bare, unpassivated (10$\bar{1}$0) AlN, C atom (bonded to 3 H and C) of intact adsorbed acetic acid, coverage = 1.08/nm2; r2SCAN on r2SCAN+rVV10 geometries (remark: at best metastable, as a reacted form is lower); C Bader charge (ground state): -0.02 e; Bader atomic charge q(C) in the core-hole final state, hole charge counted: -1.13 e; screening electrons gained by the adsorbate with the core hole (Bader count, which overstates charge transfer): 0.23
a-Al$_{2}$O$_{3}$ (7.2 OH/nm²), C atom (bonded to N and 2 C; one of 2 alike) of intact adsorbed benzotriazole, coverage = 0.90/nm2; r2SCAN on r2SCAN+rVV10 geometries (remark: one small patch, and a learned potential made the glass; the surface is metastable, as it has a lower form); C Bader charge (ground state): 0.45 e; Bader atomic charge q(C) in the core-hole final state, hole charge counted: -0.81 e; screening electrons gained by the adsorbate with the core hole (Bader count, which overstates charge transfer): 0.11; peak-to-peak variation of the initial-state carbon 1s shift among like atoms: 0.29 eV
InN (space group P6$_{3}$mc), substitutional C solute on the In site at the (0001) deformation fault (I2), in the q = +1 charge state; r2SCAN meta-GGA; Bader charge on C at the site closest to the fault plane: 1.19 e; d$_{min}$(C–X) at the site nearest the fault plane, X = any neighboring atom: 1.415 Å; net atomic charge of C from Bader analysis, far from the fault: 1.22 e; distance between C and its closest neighboring atom, far from the fault: 1.397 Å
α-cristobalite SiO$_{2}$(101) surface with 2.4 OSi(CH3)3 and 2.4 OH groups per nm², C atom (in C4H8O; bonded to 2 H and 2 C; one of 2 alike) of reacted butanal (turned into C5H11O (with CH3 from the slab, on Si)), coverage = 0.61/nm2; r2SCAN on r2SCAN+rVV10 geometries (remark: one of several forms of this termination; other products may be lower); C Bader charge (ground state): 0.00 e; Bader atomic charge q(C) in the core-hole final state, hole charge counted: -1.07 e; screening electrons gained by the adsorbate with the core hole (Bader count, which overstates charge transfer): 0.16